Simulation summary

P on Zn's site in ZnInGaO4 (space group R3m) (ordered model, charge +3, no free-carrier scattering, 1e20 defects/cm³) was studied in r2SCAN + T-matrix and Boltzmann transport (remark: this method missed its lab check on dopants that give free carriers; the real, disordered material conducts heat much less well), where its average mass-only phonon-defect scattering rate at 1.5 THz equals 0.14 ns⁻¹. Substitutional Ru in cubic diamond (carbon) (1 × 10²⁰ cm⁻³ defects in the +1 charge state, 1 unpaired electron each, excluding scattering by free carriers) was studied in r2SCAN + T-matrix and Boltzmann transport (remark: this method missed its lab check on dopants that give free carriers; leaves out scattering by the defect's spin or reorientation; rough, as its electronic state depends on the k-points; sensitive to a small gap between the defect's levels), where its average mass-only phonon-defect scattering rate at 4 THz equals 3.8 ns⁻¹, its average mass-only phonon-defect scattering rate at 6 THz equals 50 ns⁻¹, its average mass-only phonon-defect scattering rate at 8 THz equals 750 ns⁻¹, its average mass-only phonon-defect scattering rate at 12 THz equals 130 ns⁻¹, its average mass-only phonon-defect scattering rate at 16 THz equals 63 ns⁻¹ and its average mass-only phonon-defect scattering rate at 24 THz equals 76 ns⁻¹. Within r2SCAN + T-matrix and Boltzmann transport, Fe incorporated on the C sublattice in 4H-silicon carbide (4H polytype, C_k site, charge +1, 1 unpaired e⁻, off-site Fe (in effect an interstitial adjacent to a vacancy), without phonon scattering by free carriers, 1×10^20 defects/cm³) (remark: this method missed its lab check on dopants that give free carriers; leaves out scattering by the defect's spin or reorientation) is found to have an average mass-only phonon-defect scattering rate at 2 THz of 0.19 ns⁻¹, an average mass-only phonon-defect scattering rate at 3 THz of 1.1 ns⁻¹, an average mass-only phonon-defect scattering rate at 4 THz of 4.7 ns⁻¹, an average mass-only phonon-defect scattering rate at 6 THz of 61 ns⁻¹, an average mass-only phonon-defect scattering rate at 8 THz of 120 ns⁻¹ and an average mass-only phonon-defect scattering rate at 12 THz of 50 ns⁻¹. Mg on Ga's site in α-Ga2O3 (space group R-3c) (charge +1, no free-carrier scattering, 1e20 defects/cm³) was studied in PBEsol (partly with r2SCAN force constants) + T-matrix and Boltzmann transport (remark: the same calculation in r2SCAN missed its lab check on dopants that give free carriers), where its average mass-only phonon-defect scattering rate at 1.5 THz equals 0.11 ns⁻¹, its average mass-only phonon-defect scattering rate at 2 THz equals 0.36 ns⁻¹, its average mass-only phonon-defect scattering rate at 3 THz equals 2.0 ns⁻¹, its average mass-only phonon-defect scattering rate at 4 THz equals 10 ns⁻¹, its average mass-only phonon-defect scattering rate at 6 THz equals 36 ns⁻¹ and its average mass-only phonon-defect scattering rate at 8 THz equals 42 ns⁻¹. Within r2SCAN + T-matrix and Boltzmann transport, Co incorporated on the Zn sublattice in zinc oxide (defect conc. 1E20/cm3, q = +1, 4 unpaired e⁻, excl. free-carrier scattering) (remark: this method missed its lab check on dopants that give free carriers; leaves out scattering by the defect's spin or reorientation; the change in the bonds probably reaches beyond the atoms calculated) is found to have an average mass-only phonon-defect scattering rate at 1.5 THz of 0.0095 ns⁻¹, an average mass-only phonon-defect scattering rate at 2 THz of 0.034 ns⁻¹, an average mass-only phonon-defect scattering rate at 3 THz of 0.48 ns⁻¹ and an average mass-only phonon-defect scattering rate at 4 THz of 0.83 ns⁻¹. Within PBEsol (partly with r2SCAN force constants) + T-matrix and Boltzmann transport, Be on In's site in bixbyite In2O3 (space group Ia-3) (C2-symmetric In site, charge +3, Be relaxed off the site, no free-carrier scattering, 1e20 defects/cm³) (remark: the same calculation in r2SCAN missed its lab check on dopants that give free carriers) is found to have an average mass-only phonon-defect scattering rate at 0.5 THz of 0.014 ns⁻¹, an average mass-only phonon-defect scattering rate at 1 THz of 0.21 ns⁻¹, an average mass-only phonon-defect scattering rate at 1.5 THz of 0.95 ns⁻¹, an average mass-only phonon-defect scattering rate at 2 THz of 2.7 ns⁻¹, an average mass-only phonon-defect scattering rate at 3 THz of 11 ns⁻¹ and an average mass-only phonon-defect scattering rate at 4 THz of 34 ns⁻¹. Within r2SCAN + T-matrix and Boltzmann transport, H on N's site in β-Si3N4 (space group P63/m) (2c (on the threefold axis) N site, charge -2, H relaxed off the site, like an interstitial beside a vacancy, no free-carrier scattering, 1e20 defects/cm³) (remark: this method missed its lab check on dopants that give free carriers; this method makes the pure crystal's conductivity far too high) is found to have an average mass-only phonon-defect scattering rate at 2 THz of 0.026 ns⁻¹, an average mass-only phonon-defect scattering rate at 3 THz of 0.17 ns⁻¹, an average mass-only phonon-defect scattering rate at 4 THz of 0.33 ns⁻¹, an average mass-only phonon-defect scattering rate at 6 THz of 2.1 ns⁻¹, an average mass-only phonon-defect scattering rate at 8 THz of 9.1 ns⁻¹ and an average mass-only phonon-defect scattering rate at 12 THz of 16 ns⁻¹.